Compound, Symmetry, Functional, Result
zirconium manganese antimonide (Zr₅MnSb₃), No. 189, DFT-r2SCAN, Bader volume averaged over Zr sites 16.8 Å³; Bader volume averaged over Mn sites 18.7 Å³; Bader volume averaged over Sb sites 29.3 Å³
potassium scandium uranium sulfide (K₄Sc₃US₈), No. 166, DFT-r2SCAN, Bader volume averaged over K sites 20.6 Å³; Bader volume averaged over Sc sites 10.6 Å³; Bader volume averaged over U sites 20.4 Å³; Bader volume averaged over S sites 31.3 Å³
Y4RhPd2, R-3m, DFT-r2SCAN, Bader volume averaged over Y sites 17.3 Å³; Bader volume averaged over Rh sites 27.2 Å³; Bader volume averaged over Pd sites 34.4 Å³
ScW2Mo3, P4/mmm, DFT-r2SCAN, Bader volume averaged over Sc sites 10.9 Å³; Bader volume averaged over W sites 16.8 Å³; Bader volume averaged over Mo sites 18.2 Å³
calcium yttrium copper silicide (CaYCuSi₃), No. 69, DFT-r2SCAN, Bader volume averaged over Ca sites 13.4 Å³; Bader volume averaged over Y sites 16.1 Å³; Bader volume averaged over Cu sites 18.4 Å³; Bader volume averaged over Si sites 22.7 Å³
Ruddlesden–Popper Ti₂Sr₃O₇, No. 139, DFT-r2SCAN, Bader volume averaged over Sr sites 16.1 Å³; Bader volume averaged over Ti sites 6.7 Å³; Bader volume averaged over O sites 13.3 Å³
intermetallic Hf₂AuZn, No. 123, DFT-r2SCAN, Bader volume averaged over Hf sites 15.6 Å³; Bader volume averaged over Au sites 25.4 Å³; Bader volume averaged over Zn sites 17.6 Å³
Cd₂GeI₆, No. 166, r²SCAN+rVV10, Bader volume averaged over Cd sites 18.5 Å³; Bader volume averaged over Ge sites 19.3 Å³; Bader volume averaged over I sites 44.2 Å³
Zr4PtAu, P4/mcc, DFT-r2SCAN, Bader volume averaged over Zr sites 18.7 Å³; Bader volume averaged over Pt sites 24.6 Å³; Bader volume averaged over Au sites 25.0 Å³
calcium yttrium nitride (Ca₃Y₃N₅), No. 2, DFT-r2SCAN, Bader volume averaged over Ca sites 13.7 Å³; Bader volume averaged over Y sites 15.6 Å³; Bader volume averaged over N sites 19.6 Å³
intermetallic La₄AuZn₃, No. 123, DFT-r2SCAN, Bader volume averaged over La sites 25.0 Å³; Bader volume averaged over Au sites 31.3 Å³; Bader volume averaged over Zn sites 27.0 Å³
C₆H₇BrN₂O₃Pb, No. 14, r²SCAN+rVV10, Bader volume averaged over Pb sites 23.7 Å³; Bader volume averaged over C sites 8.5 Å³; Bader volume averaged over O sites 18.1 Å³; Bader volume averaged over N sites 14.2 Å³; Bader volume averaged over H sites 5.1 Å³; Bader volume averaged over Br sites 39.0 Å³
intermetallic TiNi₇, No. 225, DFT-r2SCAN, Bader volume averaged over Ti sites 8.8 Å³; Bader volume averaged over Ni sites 11.3 Å³
Hf2ZrAgN, P4/mmm, DFT-r2SCAN, Bader volume averaged over Hf sites 16.2 Å³; Bader volume averaged over Zr sites 15.4 Å³; Bader volume averaged over Ag sites 26.9 Å³; Bader volume averaged over N sites 12.0 Å³
intermetallic NaUPd₆, No. 123, DFT-r2SCAN, Bader volume averaged over Na sites 7.4 Å³; Bader volume averaged over U sites 17.3 Å³; Bader volume averaged over Pd sites 18.2 Å³
ordered MgGa₀.₅Al₁.₅, No. 166, DFT-r2SCAN, Bader volume averaged over Mg sites 7.1 Å³; Bader volume averaged over Ga sites 28.3 Å³; Bader volume averaged over Al sites 22.3 Å³
Ag₅PS₄Br₂, No. 38, DFT-r2SCAN, Bader volume averaged over Ag sites 20.7 Å³; Bader volume averaged over P sites 11.0 Å³; Bader volume averaged over S sites 24.0 Å³; Bader volume averaged over Br sites 29.9 Å³
Cs2HfBrCl5, I4mm, r²SCAN+rVV10, Bader volume averaged over Cs sites 36.2 Å³; Bader volume averaged over Hf sites 11.5 Å³; Bader volume averaged over Br sites 36.0 Å³; Bader volume averaged over Cl sites 31.8 Å³
C₉H₂₁O₄P, No. 173, r²SCAN+rVV10, Bader volume averaged over C sites 8.9 Å³; Bader volume averaged over H sites 5.8 Å³; Bader volume averaged over P sites 5.0 Å³; Bader volume averaged over O sites 16.3 Å³
La2NiGe3, Fmmm, DFT-r2SCAN, Bader volume averaged over La sites 22.8 Å³; Bader volume averaged over Ni sites 18.0 Å³; Bader volume averaged over Ge sites 23.4 Å³
lanthanum nickel oxide (La₁₆Ni₈O₃₃), No. 82, r²SCAN+U, Bader volume averaged over La sites 18.0 Å³; Bader volume averaged over Ni sites 8.0 Å³; Bader volume averaged over O sites 12.5 Å³
lanthanum cobalt platinum arsenide (La₂CoPt₃As₄), No. 115, DFT-r2SCAN, Bader volume averaged over La sites 21.1 Å³; Bader volume averaged over Co sites 14.3 Å³; Bader volume averaged over Pt sites 21.5 Å³; Bader volume averaged over As sites 18.0 Å³
yttrium gold germanide (YAu₄Ge₂), No. 65, DFT-r2SCAN, Bader volume averaged over Y sites 16.5 Å³; Bader volume averaged over Au sites 21.1 Å³; Bader volume averaged over Ge sites 16.9 Å³
NdIrH6, R-3m, DFT-r2SCAN, Bader volume averaged over Nd sites 18.1 Å³; Bader volume averaged over Ir sites 18.8 Å³; Bader volume averaged over H sites 5.8 Å³